Simulation summary

r²SCAN predicts that an O atom (neighbours Ga at 1.83 Å (which has 4 O), Ga at 1.87 Å (3 O), Zn at 2.04 Å (4 O); 3.02 Å from the defect) at an O vacancy (charge +1; the missing O was bonded to 3 Ga; nearest metals Ga at 1.9 Å, Ga at 2.3 Å, Zn at 2.8 Å, Ga at 3.0 Å and Zn at 3.4 Å) in amorphous Ga-Zn oxide (Ga:Zn = 1:1) (remark: not checked against measurements; a learned potential made the glass; this form is never the stable one in HSE06) has an oxygen-17 isotropic hyperfine coupling (HFC) of -83.0 MHz, a ¹⁷O HFC tensor principal value of least magnitude of -73.0 MHz, a ¹⁷O HFC tensor principal value of intermediate magnitude of -73.0 MHz and a principal value of A(¹⁷O) with the largest magnitude of -104 MHz. r²SCAN predicts that an O atom (neighbours Ga at 1.85 Å (which has 5 O), Ga at 2.03 Å (4 O), Zn at 2.04 Å (5 O), In at 2.15 Å (6 O); 2.8 Å from the defect) at an O vacancy (charge +1; the missing O was bonded to 2 Ga; nearest metals Ga at 1.9 Å, Ga at 2.4 Å, Zn at 2.7 Å, Ga at 2.9 Å and Zn at 3.0 Å) in amorphous multicomponent oxide with In, Ga and Zn cations in a mole ratio of 1:4:1 (remark: not checked against measurements; a learned potential made the glass; this form is never the stable one in HSE06) has an oxygen-17 isotropic hyperfine coupling (HFC) of -77.1 MHz, a ¹⁷O HFC tensor principal value of least magnitude of -68.0 MHz, a ¹⁷O HFC tensor principal value of intermediate magnitude of -68.1 MHz and a principal value of A(¹⁷O) with the largest magnitude of -95.1 MHz. LAK on r2SCAN geometries predicts that an O atom (neighbours Ga at 1.80 Å (which has 3 O), Zn at 1.95 Å (5 O), Zn at 1.99 Å (4 O); 2.61 Å from the defect) at an O vacancy holding one H (charge 0; as H on metal; the missing O was bonded to 1 In and 3 Ga; nearest metals Ga at 1.7 Å, In at 2.2 Å, Ga at 2.3 Å, Ga at 2.4 Å and Ga at 3.0 Å) in amorphous In-Ga-Zn oxide (In:Ga:Zn = 1:3:2) (remark: not checked against measurements; a learned potential made the glass; this form is never the stable one in HSE06) has an oxygen-17 isotropic hyperfine coupling (HFC) of -14.6 MHz, a ¹⁷O HFC tensor principal value of least magnitude of -5.8 MHz, a ¹⁷O HFC tensor principal value of intermediate magnitude of -6.0 MHz and a principal value of A(¹⁷O) with the largest magnitude of -31.9 MHz. r²SCAN predicts that an O atom (neighbours Zn at 1.91 Å (which has 4 O), Ga at 1.93 Å (4 O), Zn at 2.14 Å (5 O), In at 2.15 Å (6 O); 3.28 Å from the defect) at an O vacancy (charge +1; the missing O was bonded to 1 In, 1 Ga and 1 Zn; nearest metals Ga at 2.0 Å, Zn at 2.0 Å, In at 2.9 Å, Ga at 3.1 Å and Ga at 3.2 Å) in amorphous multicomponent oxide with In, Ga and Zn cations in a mole ratio of 1:2:1 (remark: not checked against measurements; a learned potential made the glass; this form is never the stable one in HSE06) has an oxygen-17 isotropic hyperfine coupling (HFC) of -25.6 MHz, a ¹⁷O HFC tensor principal value of least magnitude of -17.8 MHz, a ¹⁷O HFC tensor principal value of intermediate magnitude of -17.8 MHz and a principal value of A(¹⁷O) with the largest magnitude of -41.1 MHz.